DFT results

Pd5CdP (space group P4/mmm), using the Pd5GaP cell parameters by GGA-PBEsol -> ρ(300 K) 9.5 micro-ohm cm
InSiS3 (space group C2/m) by r²SCAN+D3(BJ) -> mean atomic volume 22.2 Å^3/atom
NbFe2In (space group Fm-3m), (110)-plane biaxial strain: -1% by revTPSS -> calculated E_g 0.00 eV
AgHg2InTe3Se (space group Cm) by PET-MAD-S 1.6 (machine-learned potential) -> transverse acoustic velocity v_T in polycrystalline form 1.292 km/s, Debye temperature from elastic constants 134.9 K
Pb4SiGe3 (space group P3m1), -0.75% biaxial strain in the (10-10) plane by r2SCAN meta-GGA -> unit-cell edge length c 14.54 Å, calculated density 7.190 g/cm³, avg. NN distance r_NN 2.644 Å, smallest first-neighbour distance of germanium 2.416 Å, largest Ge–ligand distance in the first coordination shell 2.752 Å, (10-10) out-of-plane strain 0.498 %
LaCo2NiCu2 (space group Cccm) by r2SCAN meta-GGA -> mean atomic volume 14.9 Å^3/atom
CaRuNiO6 (space group P312), on the lattice of BaRuNiO6 by PBEsol+DMFT -> largest lasting magnetic moment of any d shell in the paramagnetic regime 1.402 μB, maximum equal-time d-shell moment 2.091 μB
Sn2GeSi5 (space group Cmm2) by r2SCAN meta-GGA (remark: without LO-TO splitting) -> highest-frequency Γ mode without LO–TO splitting 454 cm^-1